Task: estimate the DFT-HSE06 result for Ba2GeSb2 [No. 14].
Answer: theoretical band gap 0.68 eV

Q: What does DFT-r2SCAN give for the melilite-type ZnBa2Ge2O7(1 0 1) surface (remark: with the H2O split)?
A: The adsorption energy of H2O on a metal or metalloid ion is -1.12 eV and the adsorption energy of H2O on a metal or metalloid ion less that of NH3 is -0.03 eV.

Q: What does DFT-r2SCAN give for Fe2Ni3 [C2/m]?
A: The elongation of the equilibrium shape is 1.02, the flatness of the equilibrium shape is 1.01, the share of the equilibrium shape on its main form of face is 32 %, the mean surface energy of the equilibrium shape is 2.32 J/m², the formation energy of a 5 nm particle is 0.131 eV per atom and the sphericity of the equilibrium shape is 0.94.

Task: estimate the DFT-r2SCAN result for Ir31V [No. 221] (no spin).
Answer: density 22.02 g/cm³, cohesive energy 7.10 eV/atom and states at Fermi level 0.929 per eV per atom

Task: estimate the DFT-r2SCAN result for the (102) surface of LaCdO [P4/nmm].
Answer: surface energy 0.62 J/m2

Task: estimate the the study of doping limits (r2SCAN+rVV10, against HSE06's band edges) result for SnAg2Te2Se [No. 36].
Answer: p-type doping limit above the valence-band top -0.06 eV

Q: What does r2SCAN+rVV10 give for GaAuTi6 [No. 200]?
A: The volume is 16.2 Å³/atom.

Q: What does DFT-r2SCAN give for the Zr2Ge(21-31) surface [No. 189]?
A: The surface energy is 1.94 J/m2.

Q: What does DFT-r2SCAN give for the Zr5Sb3P(0001) surface [No. 193]?
A: The work function is 3.41 eV.

Q: What does DFT-r2SCAN give for ZrPtZn5 [P4/mmm]?
A: The bulk modulus is 114 GPa.

Q: What does DFT-r2SCAN give for La2Pd3Cd [Pnma]?
A: The volume is 22.6 Å³/atom.

Q: What does DFT-r2SCAN give for the Pt3Ni2(1 0 0) surface [No. 2] (no spin)?
A: The work function is 5.52 eV.

Task: estimate the DFT-r2SCAN result for the (01-12) surface of Cu4ZnAl5 [P-3m1].
Answer: work function 4.15 eV

Task: estimate the band alignment (HSE06, as a correction to r2SCAN+rVV10) result for the ordered MoTe1.5Se0.5(0001) surface [No. 156].
Answer: margin for making hydrogen at pH 7 by HSE06 0.26 eV, margin for making oxygen at pH 7 by HSE06 -0.72 eV and limiting margin for splitting neutral water by HSE06 at the most stable face -0.72 eV

Q: What does DFT-r2SCAN give for CuMg4 [No. 87]?
A: The net magnetic moment is 0.00 μB/atom.

Task: estimate the DFT-r2SCAN result for CdCu2SiSe2S2 [No. 5].
Answer: energy of the cheapest swap of two unlike atoms 0.39 eV

Q: What does DFT-r2SCAN give for the GaFeMn2N(2 0 1) surface [No. 12]?
A: The work function is 4.80 eV.

Task: estimate the r2SCANh result for Ti15WS32 [R-3m] (remark: the magnetic order is undecided).
Answer: net magnetic moment 0.02 μB/atom

Q: What does r2SCAN+U give for Cr4Sn3SbP8O32 [No. 8]?
A: The density is 4.09 g/cm³, the energy above competing phases is 99 meV/atom and the states at Fermi level is 0.18 per eV per atom.

Q: What does HSE06, as a correction to r2SCAN+rVV10 give for the (010) surface of Cu2HgSiSeS3 [Pmn21] (against: water)?
A: The ionisation energy by HSE06 is 5.72 eV and the electron affinity by HSE06 is 4.22 eV.

Q: What does DFT-r2SCAN give for Ho4Tl5 [P63/mcm]?
A: The volume is 26.7 Å³/atom.

Task: estimate the DFT-HSE06 result for C2H6O2Se [No. 15].
Answer: theoretical least direct gap 4.65 eV and theoretical band gap with spin-orbit coupling 4.58 eV

Task: estimate the r2SCAN, against HSE06's band edges result for the nitrogen interstitial in pyrochlore-type scandium pyrosilicate.
Answer: defect's donor level, below the conduction-band bottom 3.85 eV, defect's acceptor level, above the valence-band top 2.59 eV and defect's deepest level, from the nearer band edge 2.59 eV

Task: estimate the r2SCAN+rVV10 result for Lu2BaSe4 [No. 62].
Answer: net magnetic moment 0.00 μB/atom

Task: estimate the RPBE result for the BiCdSb(1 0 1) surface [No. 1].
Answer: surface energy 0.17 J/m2

Q: What does r2SCAN+rVV10 give for Rb3BiBr6 [Pnma]?
A: The volume is 36.9 Å³/atom.

Q: What does DFT-r2SCAN give for SnCu5Y [No. 62]?
A: The adsorption energy of H by r2SCAN is -0.569 eV.

Q: What does r2SCAN+U give for Co2CuLi2O6 [No. 12]?
A: The shear modulus is 67 GPa and the Young's modulus is 170 GPa.

Q: What does r2SCAN+rVV10 give for CrGe7As8Te20 [No. 1] (remark: the magnetic order is undecided)?
A: The net magnetic moment is 0.11 μB/atom.

Task: estimate the r2SCAN+rVV10 result for Hg2C [No. 224].
Answer: formation energy 0.84 eV/atom

Task: estimate the DFT-r2SCAN result for Nd5Ni6In11 [Cmmm] (remark: 4f moments left out).
Answer: net magnetic moment 0.00 μB/atom

Task: estimate the r2SCAN, against HSE06's band edges result for a gallium-for-titanium substitution in Ruddlesden-Popper distrontium titanate.
Answer: defect's acceptor level, above the valence-band top 0.74 eV and defect's deepest level, from the nearer band edge 0.74 eV